Computed values

r2SCAN gives BaLa$_{3}$Ga$_{4}$ (space group #59) an E$_{f}$ of -0.62 eV/atom.